Calculated properties

[SOGGA] HfZr2O in Cmmm, on the lattice of HfTi2O: density of states within about 0.2 eV of the Fermi level = 0.393 states/eV per atom, mean Fermi velocity = 5.308 10⁵ m/s, Drude plasma energy (mean over directions) = 4.929 eV, resistivity times mean free path, ρλ (mean over directions) = 12.32 10⁻¹⁶ Ω m²
[HSE06] hexagonal La2Ni2SiAs in P-6m2: computed band gap = 0.0 eV
[HSE06] perovskite MgGeO3 in Pnma: density = 5.277 g/cm³, mean distance to the nearest neighbour = 1.915 Å, lattice constant a = 5.119 Å, lattice constant b = 7.217 Å, lattice constant c = 4.939 Å, mean distance from the Ge site to its 6 nearest neighbours = 1.894 Å [experiment: MgGeO3 (ilmenite, R-3): density 4.97 g/cm³]
[r2SCAN] orthorhombic V2PtSi2 in Immm: volume = 14 Å³ per atom